Computed values

Calculations on a Ga atom (bonded to 4 O; 2.45 Å from the defect) at interstitial H (charge +1; as a hydroxyl; nearest metals Ga at 2.4 Å, Ga at 2.6 Å, Ga at 2.8 Å, In at 3.1 Å and Zn at 3.1 Å) in a-InGaZnO (In:Ga:Zn = 2:1:1) with LAK on r2SCAN geometries (remark: such values missed their lab check; a learned potential made the glass) yield a quadrupole coupling C_Q of ⁷¹Ga of -24.9 MHz.